At the rev-vdW-DF2 level, AlGaIn2As2P2 (Cm) (remark: doubtful: it includes the strain energy of another functional's geometry) shows an energy of mixing from In2GaAlAs4 and In2GaAlP4 in the Cm structure of 5.840 meV/atom.